First-principles data

Task: estimate the r²SCAN result for the (101) surface of LaAuAl3 in I4mm (ending in La over Al).
Answer: work function 2.28 eV

Task: estimate the r²SCAN result for the Zr$_4$NiN$_2$ (001) surface in Cmcm, no. 63 (top layer ZrNi, then Zr).
Answer: work function 3.93 eV

Task: estimate the r²SCAN result for the ordered Ta$_{0.5}$Nb$_{0.5}$Mn (100) surface in P4/mmm, no. 123 (top layer 2 Mn, then TaNb).
Answer: work function 3.83 eV

Q: What does r²SCAN give for the tetragonal Cr$_2$B (100) surface (top layer B, then Cr)?
A: The work function is 4.88 eV.
As measured, Cr2B (phase not stated) has a work function of 2.46 eV (thermionic emission).